Calculated properties

Formula & Space group & Case & Method & Remark & Result \\
\hline
the gas-phase ligand exchange Nb(N(CH3)2)5 + BH3 → NbH(N(CH3)2)4 + BH2N(CH3)2 & - & - & ωB97X-D3(BJ) & - & TS entropy at 298 K and 1 bar relative to separated reactants (singlet pathway, step 2 of 2) -153.1 J/(mol K); zero-point part of the activation enthalpy with respect to the separated reactants in step 2 of the 2-step singlet mechanism 15.1 kJ mol⁻¹ \\
Mo & Im-3m & freestanding 4.91 nm (110) film, 22-layer slab at 300 K, current in the [1-1-1] direction & r²SCAN & not checked against measurements & ballistic conductance per unit width G/W 76.7 G₀/nm; ballistic conductance per unit area 1.21 ×10¹⁵ S/m²; (G$_{bal}$/A)/(G$_{bal}$/A)_bulk 1.01; conductivity normalised by its bulk value at the same constant τ 0.919 \\
2H-MoTe2 (P63/mmc) with N on 2.08% of the Te sites (5.4×10²⁰ cm⁻³) & - & bulk layered crystal, periodic array of neutral dopants, at the undoped r2SCAN+rVV10 lattice, no spin-orbit coupling & TASK on r²SCAN+rVV10 geometries & not checked against measurements; its carriers are neither clearly free nor bound & total magnetization per dopant atom 0.78 μB; atom-resolved magnetic moment M(N) 0.11 μB; spin moment on the atoms adjacent to N -0.04 μB \\
amorphous In-Zn oxide (In:Zn = 2:1) & - & O atom (bonded to 2 In and 2 Zn; 3.70 Å from the defect) at interstitial H (charge -1; as H on metal; nearest metals Zn at 1.6 Å, Zn at 2.2 Å, Zn at 2.7 Å, In at 2.8 Å and Zn at 3.0 Å) & r²SCAN & not checked against measurements; a learned potential made the glass; usually not the lowest form at this charge; includes a lasting rearrangement of the glass; without the cell's charged background, about 0.2 eV higher per unit of positive charge; with the core hole its sign may differ & initial-state oxygen 1s core-electron binding energy minus its mean value in the film without defects 0.31 eV; initial-state O 1s core-level binding energy shift relative to the same atom in the defect-free structure 0.02 eV \\
rutile GeO2 & P42/mnm & vanadium (V, which isn't a vacancy) on Ge's site, charge 0, spin 1/2, about D2h symmetry & r²SCAN on HSE06 geometries & - & spin population summed over all Ge atoms 0.04 electrons; spin population summed over all O atoms -0.02 electrons; spin population summed over all V atoms 0.98 electrons \\
α-cristobalite SiO2(101) with 4.9 single silanols per nm² & - & reaction Mg-O-H* + GaMe3 → Mg-O-GaMe2* + CH4 (next cycle's ligand exchange; following O-H* + MgCp2 → O-Mg(C5H5)* + CpH and then O-Mg(C5H5)* + H2O → O-Mg(OH)* + CpH; the grafted Mg is bonded to two O and one OH of the surface), 1.63 nm² cell & transition-state theory on RPBE//r²SCAN+rVV10 & r2SCAN+rVV10 missed its lab check on barriers; a higher saddle may lie on the way; the starting surface has a lower form & base-10 logarithm of the forward reaction rate (s⁻¹ per vacant site) for the gaseous reactant at 1 Torr and 200 °C -9.3; base-10 logarithm of the forward reaction rate (s⁻¹ per vacant site) for the gaseous reactant at 1 Torr and 300 °C -7.7; base-10 logarithm of the forward reaction rate (s⁻¹ per vacant site) for the gaseous reactant at 1 Torr and 400 °C -6.5; base-10 log of the elementary-step rate constant, in s⁻¹, from the adsorbed initial state at 100 °C -4.1; base-10 log of the elementary-step rate constant, in s⁻¹, from the adsorbed initial state at 200 °C -0.6; base-10 log of the elementary-step rate constant, in s⁻¹, from the adsorbed initial state at 300 °C 1.7 \\
ordered inverse spinel Zn$_2$SnO$_4$ & P4$_1$22 & $\mathrm{Al_{Sn}}$ defect & r²SCAN & - & net atomic charge of Al from Bader analysis, defect charge state +1 2.59 e; net atomic charge of Al from Bader analysis, defect charge state 0 2.59 e; net atomic charge of Al from Bader analysis, defect charge state -1 2.59 e \\
alpha-Al2O3 & R-3c & C on O's site next to Ca on Al's site, charge 0, spin 1/2, about C1 symmetry, nucleus: O with 3 Al at 1.82 to 2.07 Å, 2.38 Å from the atom with the most spin & HSE & this charge is never the stable one & local p-channel spin population (PAW-sphere projection) 0.095 electrons \\
wurtzite AlN & P63mc & Ge on Al's site next to a vacancy of Al, charge -1, spin 1/2, about Cs symmetry, nucleus: N with 3 Al at 1.87 Å, with the most spin & HSE & - & ¹⁴N Fermi contact hyperfine constant 28.2 MHz; ¹⁴N anisotropic hyperfine constant b (A∥ = a + 2b) 36.4 MHz; e²Qq/h (¹⁴N) 5.24 MHz; nuclear quadrupole coupling asymmetry η 0.00; Voronoi spin population of the atom 0.791 electrons; s-orbital spin population in the atom's PAW sphere 0.020 electrons \\
diffusion of the pair of substitutional Cl and a vacancy on Ru sites along the Σ3 (111)[1-10] symmetric tilt grain boundary in CsCl-type RuAl & - & - & GGA-PBEsol & not checked against measurements & defect formation energy at the boundary minus that of the same defect in bulk RuAl -3.17 eV \\
elementary step Rh(CH$_2$CHCH$_2$)$_3$* → Rh(CH$_2$CHCH$_2$)$_2$(CH$_2$CHCH)* + H* on H-covered Rh(111) with 12.7 preadsorbed H atoms per nm² & - & A = 1.57 nm² & r²SCAN+rVV10//rev-vdW-DF2 & the same calculation in rev-vdW-DF2 missed its lab check on clean surfaces' barriers; the clean surface was searched harder than the layer; the slab's lower magnetic state isn't used; it binds differently on the clean surface & ΔE$_{TS}$ relative to the clean surface (gas-phase reference for both) 0.20 eV \\
beta-Ga2O3 & C2/m & In on Ga's site next to interstitial O, charge -2, on the O site with 3 Ga at 1.84 to 1.94 Å and the Ga site with 6 O at 1.94 to 2.07 Å & r²SCAN & such values missed their lab check & O 1s initial-state CLS (binding-energy scale, perfect-crystal reference) of one atom at a distance of 3.3 Å from the defect centre -0.93 eV; O 1s initial-state CLS (binding-energy scale, perfect-crystal reference) of one atom at a distance of 3.4 Å from the defect centre -1.25 eV; O 1s initial-state CLS (binding-energy scale, perfect-crystal reference) of one atom at a distance of 3.5 Å from the defect centre -0.60 eV; O 1s initial-state CLS (binding-energy scale, perfect-crystal reference) of one atom at a distance of 3.6 Å from the defect centre -0.71 eV; O 1s initial-state CLS (binding-energy scale, perfect-crystal reference) of one atom at a distance of 3.7 Å from the defect centre -1.14 eV \\
indium gallium oxide (amorphous, 1 In per 1 Ga) & - & In atom (bonded to 6 O; 2.64 Å from the defect) at an O vacancy holding two H (charge +2; as one H on metal and a hydroxyl; the missing O was bonded to 2 In and 1 Ga; nearest metals Ga at 1.8 Å, In at 2.3 Å, In at 2.9 Å, In at 3.7 Å and Ga at 3.7 Å) & HSE06 on r²SCAN geometries & such values missed their lab check, which had only other elements; a learned potential made the glass & ¹¹⁵In nuclear quadrupole coupling constant (C_Q) -224 MHz \\
zinc-blende ZnS(110), with one H2S for each top Zn, a third of them split into SH and H & - & etch step *Zn + *SH + HF(g) + H2O(g) → *Zn-F + H2O(g) + H2S(g) (HF turning SH into H2S, with H2O as the proton's relay), 1.22 nm² cell & transition-state theory on rev-vdW-DF2//r²SCAN+rVV10 & not checked against measurements; a lower path may exist; the products lie above the transition state; the reference surface relaxed to a lower form & log10 of the kinetic constant in s⁻¹ for the adsorbed molecule passing over the barrier at 25 °C -4.1; log10 of the kinetic constant in s⁻¹ for the adsorbed molecule passing over the barrier at 250 °C 2.7; log10 of the kinetic constant in s⁻¹ for the adsorbed molecule passing over the barrier at 600 °C 6.3 \\
amorphous multicomponent oxide with In, Ga and Zn cations in a mole ratio of 3:2:1 & - & O atom (neighbours Zn at 1.99 Å (which has 4 O), In at 2.07 Å (6 O), In at 2.11 Å (6 O), In at 2.61 Å (5 O); 2.44 Å from the defect) at interstitial H (charge -1; as H on metal; nearest metals In at 1.8 Å, In at 1.9 Å, Zn at 3.0 Å, In at 3.2 Å and Ga at 3.2 Å) & r²SCAN & such values missed their lab check; a learned potential made the glass; usually not the lowest form at this charge; includes a lasting rearrangement of the glass & electric quadrupole coupling constant C_Q of the O-17 nucleus -3.58 MHz; asymmetry parameter of the nuclear quadrupole interaction 0.79 \\
Hf$_{0.5}$Zr$_{0.5}$O$_2$:(La,F) in the polar Pca2₁ phase, 3.12% cation-site La and 1.56% anion-site F & - & stress-free, one Zr$_{16}$Hf$_{15}$LaO$_{63}$F SQS, most favourable unconstrained ferroelectric reversal path identified in a cell of 32 f.u. & r²SCAN+rVV10 & not checked against measurements & transition-state energy for polarization switching, relative to the initial polar state 51.0 meV per formula unit \\
ferroelectric orthorhombic HfO$_2$ & - & $\mathrm{H_{i}}$-$\mathrm{Ti_{Hf}}$ pair, energetically preferred configuration in each charge state & r²SCAN & not checked against measurements & V$_{rel}$ (q = +1, E$_F$ = VBM) -3.0 Å³; relaxation volume at charge +1, Fermi level at the bottom of the conduction band -1.2 Å³; formation energy shift per percent of tensile biaxial (001) strain, q = +1, at E$_F$ = E$_V$ 78 meV/%; formation energy strain slope, uniaxial tension ∥ [100], q = +1, E$_F$ − E$_{VBM}$ = 0 -1 meV/% \\
amorphous multicomponent oxide with In, Ga and Zn cations in a mole ratio of 1:3:2 & - & O atom (neighbours Ga at 1.80 Å (which has 4 O), Ga at 1.86 Å (4 O), Zn at 2.05 Å (5 O); 3.01 Å from the defect) at an O vacancy (charge 0; the missing O was bonded to 1 In and 2 Ga; nearest metals Ga at 1.8 Å, In at 1.8 Å, Ga at 2.8 Å, Ga at 3.3 Å and Zn at 3.3 Å) & r²SCAN & not checked against measurements; a learned potential made the glass; with the core hole its sign may differ & initial-state oxygen 1s core-electron binding energy minus its mean value in the film without defects -0.77 eV; initial-state O 1s core-level binding energy shift relative to the same atom in the defect-free structure -0.92 eV \\
pseudomorphic Al0.25Ga0.75N on GaN(0001) & - & Ga atom (bonded to 1 H at 1.83 Å and 4 N at 1.97 to 2.03 Å; bonded to the added H; 3.5 Å into the GaN from the interface at the Ga face (0001) of GaN) at interstitial H (charge -1; 2.9 Å into the GaN from the interface at the Ga face (0001) of GaN) in a stack & HSE & one small model of the interface; the alloy is an ordered stand-in & q_Ga (IAO, ground state) 0.83 e \\
CdTe:In (F-43m, N_In = 9.0×10²⁰ cm⁻³, 6.25% of Cd sites) & - & without spin-orbit coupling, r2SCAN+rVV10 cell size and shape kept as before doping, periodically spaced neutral dopants & TASK on r²SCAN geometries & not checked against measurements; its carriers are neither clearly free nor bound & computed average energy of the spin-majority In s gap state, referenced to the valence-band maximum 1.81 eV; computed onset of the majority-spin In s-derived gap state above the VBM 1.69 eV; computed top of the spin-majority In s states within the gap relative to the valence band maximum 1.86 eV; occupation of the majority-spin In s level in the band gap 99 %; In site projection of the spin-majority In s-derived gap state 27 % \\
cristobalite-like GeSe$_2$ & I-42d & $\mathrm{Bi_{Se}}$ defect & HSE & a charge may not be stable; not checked against measurements & highest stable charge state 3 e \\
amorphous In-Ga-Zn oxide (In:Ga:Zn = 3:1:2) & - & O atom (bonded to 4 In; to 4 In and 1 Zn without the defect; 3.78 Å from the defect) at an O vacancy holding two H (charge +2; as one H on metal and a hydroxyl; the missing O was bonded to 1 In and 2 Zn; nearest metals Zn at 1.9 Å, Zn at 2.0 Å, In at 2.1 Å, In at 3.3 Å and Ga at 3.4 Å) & r²SCAN & such values missed their lab check; a learned potential made the glass & electric quadrupole coupling constant C_Q of the O-17 nucleus -2.36 MHz; asymmetry parameter of the nuclear quadrupole interaction 0.44 \\
the reaction SiH2I2* → SiHI2* + H* on Ru/Si-terminated CsCl-type RuSi(110) precovered with 6.2 CO per nm² & - & 0.97 nm² cell & r²SCAN+rVV10//rev-vdW-DF2 & the same calculation in rev-vdW-DF2 missed its lab check on clean surfaces' barriers & reverse reaction barrier with respect to separately adsorbed products 1.13 eV; transition-state energy referenced to the vapour-phase reactant -0.72 eV \\
monoclinic ZrO$_2$ & P2$_1$/c & $\mathrm{Co_{Zr}}$ defect, charge -1, spin 2, about C1 symmetry, nucleus: Zr with 7 O at 2.05 to 2.29 Å, 3.82 Å from the atom with the most spin & r²SCAN on HSE06 geometries & - & Voronoi spin population of the atom 0.011 electrons \\
O interstitial near the Ge(001) interface with HfO$_2$ & - & 5.9 Å into the amorphous HfO2 from interface 1, the upper (001) face of Ge against HfO2, bonded to 3 Hf + 1 O at charge 0, bonded to 3 Hf at charge -2 & TASK & one site in one model; a metastable level in HSE06; the same calculation in HSE06 missed its lab check & 0/-1 CTL with respect to the VBM of Ge 0.17 eV \\
antipolar orthorhombic (Pbca) ZrO2 with Y on 3.12% of the cation sites, Gd on 3.12% of the cation sites and compensating vacancies on 1.56% of the O sites & - & stress-free, one quasi-random Zr30YGdO63 cell & r²SCAN+rVV10 & not checked against measurements & shortest pseudocubic lattice parameter 5.050 Å; intermediate-length cell edge in the pseudocubic setting 5.113 Å; max(a$_{pc}$, b$_{pc}$, c$_{pc}$) 5.274 Å \\
gaseous C6H5Br & - & name: bromobenzene & binary-encounter-Bethe (BEB) theory on Hartree-Fock orbitals with an ωB97M-V threshold & this method missed its lab check & maximum of the total ionization cross section σ$_{ion}$(E) for electron collisions 15.9 Å² \\
otherwise clean Si0.75Ge0.25(001)-2×1 & - & band of the bend of SiH bonded to three Si (mixed with the bend of SiH bonded to Ge and two Si; 2 modes per cell) at the reacting site before the step H* + H* → H2(g) (at the two atoms of one dimer (Si-H and Si-H)), simulation cell of 2.4 nm² & GGA-PBEsol & - & harmonic band position averaged over modes with intensities as weights 590 cm⁻¹ \\
reaction Ti(N(CH3)2)3(Cp)* → Ti(N(CH3)2)2(Cp)* + N(CH3)2* on Si/Ti-terminated C54-TiSi2(131) (axes a < b < c) & - & - & RPBE//rev-vdW-DF2 & an adsorbate's ring lies on the surface, and has nearly left its metal; the reactant is unbound in this method, so this means little & forward activation barrier from the adsorbed reactant 0.86 eV \\
one H atom on free-standing monolayer h-BN with a Stone–Wales defect & - & at the permeation transition state, relaxed defect with two inequivalent sides, one labeled upper & rev-vdW-DF2 on r²SCAN+rVV10 geometries & the atom heals the defect & total m$_{spin}$ 1 μB \\
ZnF2(110) & - & reaction Zn* + 2 F* + 2 NMe3(g) → Zn vacancy + ZnF2(NMe3)2(g) at a top Zn atom (originally bonded to 5 F), 1.65 nm² cell & RPBE//r²SCAN+rVV10 & not checked against measurements & overall reaction energy per removed atom 0.78 eV \\
amorphous multicomponent oxide with In, Ga and Zn cations in a mole ratio of 2:3:1 & - & O atom (bonded to 3 Ga; 3.64 Å from the defect) at interstitial H (charge -1; as a hydroxyl; nearest metals Zn at 2.3 Å, Zn at 2.4 Å, In at 2.6 Å, Ga at 2.6 Å and Ga at 2.7 Å) & HSE06 on r²SCAN geometries & such values missed their lab check; a learned potential made the glass; metals trap two of the electrons, and in HSE06 such forms are almost never as stable as charge +1; includes a lasting rearrangement of the glass & electric quadrupole coupling constant C_Q of the O-17 nucleus 5.21 MHz \\